## Hf2RuRh (P4/mmm)
PET-OMat-S (machine-learned potential) results
bulk modulus: 183 GPa

## Sr2CoAuC (P4/mmm)
DFT (PBEsol) results
bulk modulus: 70 GPa

## CuGeRh2 (Fm-3m, #225)
PET-OMAD-S (machine-learned potential) results
bulk modulus: 208 GPa

## C3Si (P31m, #157)
DFT (PBEsol) results
bulk modulus: 294 GPa

## trigonal CTi2 (R-3m, #166)
r2SCAN meta-GGA results
bulk modulus: 144 GPa

## Ag3Y2 (I4/mmm, #139)
DFT (PBEsol) results
bulk modulus: 82 GPa

## A15 Mo3Pt (Pm-3n, #223)
r2SCAN meta-GGA results
bulk modulus: 285 GPa

## Mg7O8Sr (P3m1, #156)
rigid-ion Morse (force field) results
bulk modulus: 103 GPa

## GeMoTi (I4/mmm, #139)
MACE-MPA-0 (machine-learned potential) results
remark: doubtful: the cell is unstable against strain in DFT
bulk modulus: 172 GPa

## AgAs2CdLa (P3m1, #156)
DFT (PBEsol) results
bulk modulus: 74 GPa

## Mg3O4Sr (Cmmm, #65)
r2SCAN meta-GGA results
bulk modulus: 138 GPa

## In2NP4Sc3 (Cm, #8)
PET-OMAD-S (machine-learned potential) results
bulk modulus: 83 GPa

## Al3Y2Zn (P3m1, #156)
PET-OMAD-S (machine-learned potential) results
bulk modulus: 72 GPa

## S3SeTl3V (R3m, #160)
DFT (PBEsol) results
bulk modulus: 28 GPa

## AlNiTiW (F-43m, #216)
PET-OMat-S (machine-learned potential) results
bulk modulus: 160 GPa

## Ag6BMg2 (Fm-3m, #225)
HSE06 hybrid DFT results
bulk modulus: 85 GPa

## CdO3Sn (P21/m, #11)
MACE-MPA-0 (machine-learned potential) results
bulk modulus: 96 GPa
measured: CdO3Sn (phase not stated): bulk modulus = 185 GPa

## C3GePb3Sn (Cm, #8)
PET-OMat-S (machine-learned potential) results
bulk modulus: 70 GPa

## Ag2BSe4Tl (I-4, #82)
MACE-MPA-0 (machine-learned potential) results
bulk modulus: 49 GPa

## YNiB2 (Amm2)
DFT (PBEsol) results
bulk modulus: 138 GPa

## Cu2Ga2HfMg (P-3m1, #164)
PET-OMAD-S (machine-learned potential) results
bulk modulus: 84 GPa

## ZrSnTaSe4Te2 (Cm)
r2SCAN meta-GGA results
bulk modulus: 18 GPa

## AuZn3 (Pm-3m)
DFT (PBEsol) results
bulk modulus: 119 GPa

## ordered FrCl0.25Br0.75 (Pm-3m, #221)
DFT (PBEsol) results
bulk modulus: 13 GPa

## Ca3SSe2 (P-3m1, #164)
optPBE-vdW results
bulk modulus: 52 GPa

## Ti6RhNi (Pm-3)
MACE-MPA-0 (machine-learned potential) results
bulk modulus: 133 GPa

## AsNaS2 (Pm, #6)
DFT (PBEsol) results
bulk modulus: 27 GPa

## PPtSc (F-43m, #216)
WC results
bulk modulus: 139 GPa

## Ga2N2V5Zr (Amm2, #38)
PET-OMat-S (machine-learned potential) results
bulk modulus: 160 GPa

## AgCuIn2SeSTe2 (P1)
DFT (PBEsol) results
bulk modulus: 54 GPa

## C6Si5Ti (P3m1, #156)
PET-OMAD-S (machine-learned potential) results
bulk modulus: 200 GPa

## Na2SnZrSe2S2 (P2/m)
SevenNet-l3i5 (machine-learned potential) results
bulk modulus: 35 GPa